DFT results

Within r²SCAN+D3(BJ), a neutral Y vacancy (site 2 of 2) in Y4SnC2Bi in P-6m2 (32-atom cell) (remark: doubtful) is found to have a DOS near E_F (about ±0.4 eV) of 0.413 states/eV per atom. Within r2SCAN meta-GGA, Ag substituting for Au in HfAuIn in P-6m2 (1 in 12) (remark: doubtful) is found to have a DOS near E_F (about ±0.4 eV) of 0.447 states/eV per atom. hexagonal Ti3PdPt2In3 in P-6, #174 was studied in DFT (PBEsol), where its DOS near E_F (about ±0.4 eV) equals 0.685 states/eV per atom, its spin polarisation in the vicinity of the Fermi level equals 6.12 %, its largest normal-mode wavenumber at the simulation cell's Brillouin-zone center equals 233.7 cm⁻¹ and its maximum atom-resolved spin moment equals 0.290 μ_B. monoclinic AuCu4Ag2In2 in C2/m, #12 was studied in DFT-LDA, where its DOS near E_F (about ±0.4 eV) equals 0.270 states/eV per atom. Within r2SCAN meta-GGA, In_i× in triclinic Y3Rh4In7 in P-1, #2 (periodic cell with 28 atoms) is found to have a DOS near E_F (about ±0.4 eV) of 0.475 states/eV per atom. Within r²SCAN+SOC, Pb_Sb in tetragonal Sr2Pd4P3Sb in P-4m2, #115 (1/4 substitution) is found to have a DOS near E_F (about ±0.4 eV) of 0.478 states/eV per atom. Within r²SCAN+rVV10, Hf substituting for Nb in NbCu2 in P6/mmm (1 in 12) (remark: doubtful) is found to have a DOS near E_F (about ±0.4 eV) of 0.284 states/eV per atom. orthorhombic MgAg5 in Amm2, #38 was studied in TM, where its DOS near E_F (about ±0.4 eV) equals 0.280 states/eV per atom.